[r²SCAN] α-quartz SiO2 in P3221, C on Si's site next to a vacancy of Si, charge 0, atom: O with 2 O at 1.42 to 1.49 Å, part of the defect: ground-state q_Bader(O) = -0.04 e, shift in the QTAIM atomic charge of O from its value in the defect-free crystal = 1.58 e
[r2SCAN on r2SCAN+rVV10 geometries] amorphous HfO2 surface at a coverage of 6.7 OH per nm², surface O atom (bonded to H and Hf, and to Hf of the adsorbate; 0.9 Å below the adsorbate-free surface's top heavy atom) beside the adsorbed product of the step O-HfCl3* + H2O → O-HfCl2(OH)* + HCl (earlier: HfCl4 binds at O-H and loses Cl as HCl), coverage 0.84 per nm² (remark: one small patch, and a learned potential made the glass; the product may have lower forms): Bader atomic charge q(O) in the electronic ground state = -1.33 e, O Bader charge (core-hole state, incl. hole charge) = -0.82 e
[r2SCAN on r2SCAN+rVV10 geometries] bare (0001) surface of α-Al2O3, surface O atom (bonded to Al, and to Si of the adsorbate; 2.1 Å above the adsorbate-free surface's top heavy atom) beside reacted SiI4 (split into I3Si (on Al and O) and I (on Al)), coverage 0.73 per nm² (remark: other products may be lower): Bader atomic charge q(O) in the electronic ground state = -1.57 e, O Bader charge (core-hole state, incl. hole charge) = -0.90 e